Computed values

GaAlSb2 (R3m, no. 160), magnesium atom occupying a gallium lattice site, Δμ at the growth limit of lowest defect ΔHf / r²SCAN+rVV10 with HSE06 band edges / defect formation energy at the valence band maximum (q = 0): 0.89 eV / defect formation energy at the valence band maximum (q = -1): 0.92 eV